DFT results

formula	symmetry	functional	remark	E_f [eV/atom]
tetragonal CaZr2Pb2	P4/nmm, tetragonal	MACE-MPA-0 (machine-learned potential)	-	0.03
GeSi9	R3m	PBEsol	doubtful: it includes the strain energy of another functional's geometry	0.01
beta-MgPd3	Pm-3m, cubic	SevenNet-0 (machine-learned potential)	-	-0.49
CsRbCl8	Pc	AM05	doubtful: it includes the strain energy of another functional's geometry	-0.82
AlTaO4	P-4m2	PBE	doubtful: it includes the strain energy of another functional's geometry	-2.84
monoclinic AlB5N3P3	Cm, monoclinic	PET-OMAD-S+D3(BJ) (machine-learned potential)	-	-0.38
In2Al3As5	C2	SevenNet-l3i5+D3(BJ) (machine-learned potential)	-	-0.33
tetragonal NaIrSi3	I4mm, tetragonal	PBE	-	-0.22
tetragonal RhCu2Al	P4/mmm, tetragonal	revTPSS	-	-0.43
rhombohedral BeSiAs2	R3m, rhombohedral	PBE	-	-0.15
CsRbSnI6	P4/nmm	PBEsol	-	-1.10
YScAlN3	Amm2	MACE-MPA-0 (machine-learned potential)	-	-1.38